| Formula | Symmetry | Theory | Remark | Calculated band gap [eV] |
|---|---|---|---|---|
| Mg6MnCrO8 | P4/mmm | DFT-HSE06 | - | 0.00 |
| Cr2TiO5 | Cmcm | GW (G0W0@r2SCAN) | - | 2.52 |
| Cs3KOs2O8 | P-3m1 | DFT-r2SCAN | - | 1.29 |
| Gd4N2Se2S | C2/m | DFT-HSE06 | - | 2.27 |
| AuTi3N2 | P63/mmc | DFT-HSE06 | - | 0.00 |
| K2ZnSiTe4 | I-42m | DFT-HSE06 | - | 1.60 |
| ScVNi2Sn2 | Pmn21 | DFT-HSE06 | - | 0.56 |
| LiAgSn2S4 | Fmm2 | DFT-r2SCAN | - | 0.00 |
| NaPbVF6 | P-31c | DFT-HSE06 | - | 3.54 |
| MgRhCuZn | F-43m | DFT-r2SCAN | - | 0.00 |
| BiCu3Cr4O12 | Im-3 | r2SCAN+U | - | 0.62 |
| La2YCoBi | P4/mmm | r2SCAN+rVV10 | - | 0.00 |
| KH3F4 | R-3c | GW (G0W0@r2SCAN) | - | 13.12 |
| Ca2Pd3Al | R-3m | DFT-r2SCAN | - | 0.00 |
| Li7AmO6 | R3 | DFT-HSE06 | - | 2.80 |
| LaMnC2 | Cc | DFT-r2SCAN | - | 0.00 |
| Pt9Cu2In | P4/mmm | DFT-r2SCAN | - | 0.00 |
| Mg6Rh2Cu | P-3m1 | DFT-r2SCAN | - | 0.00 |
| Sr2Bi2S5 | P-3m1 | DFT-HSE06 | - | 1.79 |
| Hf2BCl2 | R-3m | r2SCAN+rVV10 | - | 0.00 |
| Ag2Sn2Te3 | P21/c | DFT-HSE06 | - | 0.00 |
| AuS | C2/c | DFT-HSE06 | - | 0.00 |
| YAg2Zn10 | Fmmm | DFT-r2SCAN | - | 0.00 |
| TlPbFeF6 | P3 | r2SCAN+U | - | 2.93 |
| MnGeSe3 | R-3 | DFT-HSE06 | - | 0.00 |
| Tm6PuO12 | R-3 | DFT-HSE06 | 4f levels left out | 2.73 |
| C6O3N6 | P21 | DFT-HSE06 | - | 3.75 |
| NbNi8RhAl2 | P4/mmm | DFT-r2SCAN | - | 0.00 |
| Na4ScNp3S8 | R-3m | DFT-HSE06 | - | 1.12 |
| CsNaNbBr6 | P-31c | DFT-HSE06 | - | 1.45 |
| SnBr4·5H2O | C2/c | DFT-HSE06 | - | 3.56 |
| RbAgS3 | C2/c | DFT-HSE06 | - | 1.96 |